Simulation summary

an N vacancy with added H near the interface of Al2SiO5 on GaN(0001), 0.8 Å into the GaN from interface 2, the N face, (000-1), of GaN against Al2SiO5
functional: r2SCAN
remark: one site in one model; includes a wider rearrangement of the stack; its depth differs with its charge; not checked against measurements
ΔE_b (positive if bound) with respect to H_i 5.1 Å deep in the GaN, E_F = E_CBM(GaN): 2.36 eV

S on N's site with added H near the interface of Al2O3 on GaN(0001), 4.1 Å into the GaN from its (0001) gallium-face interface with Al2O3 (interface 1)
functional: r2SCAN
remark: one site in one model; not checked against measurements
ΔE_b (positive if bound) with respect to H_i 5.1 Å deep in the GaN, E_F = E_CBM(GaN): 0.58 eV